When pentakis(dimethylamido)tantalum adsorbed on a full inhibitor layer of (dimethylamino)trimethylsilane (bound by SiMe3(NMe2) + H* → SiC3H9* + C2H7N; 2.8 per nm²) on amorphous SiO2 surface with an OH density of 4.1 nm⁻² (1.45 nm² cell) is calculated with transition-state theory on HSE06-D3(BJ)//r2SCAN+rVV10 (remark: not checked against measurements; one patch of a glass that a learned potential made; the slab has a lower form; with estimated vibrations), the common logarithm of k_des in s⁻¹ for the molecularly adsorbed species leaving intact at 150 °C is 12.4.
We ran rev-vdW-DF2 on the reaction H2* → 2 H* on Ir(111) precovered with 7.8 F per nm² (1.03 nm² cell) (remark: this method missed its lab check on clean surfaces' barriers) and found that its reverse activation barrier from the separately adsorbed products is 0.27 eV and its apparent activation energy relative to the gas-phase reactant is -0.66 eV.
We ran r2SCAN+rVV10 on rescaled rev-vdW-DF2 geometries on Ga in place of one Ru atom 0.2 Å below the Ru/Si-terminated CsCl-type RuSi(110) surface (remark: the same calculation in rev-vdW-DF2 missed its lab check on pure metals) and found that its ΔE for host + GaH3(g) → host with Ga in place of one Ru + 3/2 H2(g) + Ru(s) is -0.16 eV and its ΔE_seg (this site minus the equivalent site at 4.2 Å depth) is -2.18 eV.
We ran optB88-vdW//rev-vdW-DF2 on the elementary step BH2F* + * → BH2* + F* on Mo(110) (remark: the same calculation in rev-vdW-DF2 missed its lab check) and found that its activation energy (E_a) relative to the adsorbed reactant state is 0.60 eV and its apparent activation energy relative to the gas-phase reactant is -1.34 eV.
We ran RPBE ΔSCF on r2SCAN+rVV10 geometries on a C atom (bonded to 2 C and F; one of 2 alike) of intact adsorbed hexafluorobutadiene on bare NiSi(010), in the setting Pnma, whose b is the shortest axis (coverage 0.89 per nm²) (remark: its lab check passed, but had no case like this; the thin slab distorts; the surface is metastable, as it has a lower form; at best metastable, as a reacted form is lower) and found that its Fermi-referenced C 1s XPS binding energy calibrated to a single measured peak is 286.36 eV.
When a Zr_Si center in silicon is calculated with r2SCAN with HSE06 band edges (remark: not converged with the cell's size; less sure for a partly filled d or f shell; a charge may not be stable), the double donor level (+/2+) above E_v is 0.01 eV and the double donor level (+/2+) below E_c is 1.14 eV.
We ran PBEsol on ZnO, layered hexagonal, buckling suppressed by constraint, Mg dopant on 33.3% of cation sites (stress-free, one quasi-random Zn32Mg16O48 cell) (remark: not checked against measurements) and found that its unit-cell parameter a is 3.445 angstrom and its lattice constant c is 4.361 angstrom.
When interstitial Pd in cubic Y2O3 in Ia-3 is calculated with DD-RSH-CAM (remark: a lower state may be missing; this method missed its lab check on levels), the emission bandwidth at room temperature for electron capture by a center of charge +2 is 0.77 eV.